Simulation summary

DFT-HSE06 predicts that Cl at the S position (ClS) in HgZn3S4 in P-43m (doped with 25% chlorine) has a computed largest eigenvalue gap in the neighborhood of the Fermi level of 1.357 eV and a computed E_LUMO − E_HOMO of 0.000 eV.